Computed values

DFT-r2SCAN run on Si (Fd-3m), Pb on Si's site at the 90° Shockley partial, Burgers vector 1/6⟨112⟩, line along ⟨110⟩, glide plane (111), core structure: glide set, with the single-period reconstruction, one defect per 15.4 Å of line (remark: this method missed its lab check) finished: binding energy to the dislocation (positive if they attract, charge 0) = 0.60 eV
HSE06 on r2SCAN geometries run on SiC (P63mc), Ti on Si's site at the threading edge (a-type) dislocation, 4H polytype, Burgers vector 1/3⟨11-20⟩, line along [0001], glide plane (1-100), lowest core structure found, one defect per 10.1 Å of line (remark: the same calculation in r2SCAN missed its lab check in Si; may not be converged with the cell's size; a better reconstructed core would probably bind less) finished: binding energy to the dislocation (positive if they attract, charge 0) = 2.60 eV